First-principles data

At the PBEsol level, an ultrathin sheet of Pd2TeSe2S (remark: doubtful) shows an ionization energy of 5.16 eV.
In the lab, the (110) surface of InSb (F-43m) shows an ionisation energy of 4.84 eV (single crystal, (110) face, 1x1 surface). At the optB88-vdW level, the (110) surface plane of zinc-blende indium antimonide (space group F-43m) (film thickness 11.5 Å) shows an ionization energy of 4.53 eV.
At the HSE06@PBE level, the (110) surface plane of zinc-blende tin carbide (space group F-43m) (5.3-Å-thick slab passivated with hydrogen) shows an ionization energy of 5.15 eV.
At the PBE level, the (010) surface plane of magnesium orthostannate (space group Pbam) (film thickness 14.7 Å) shows an ionization energy of 6.70 eV.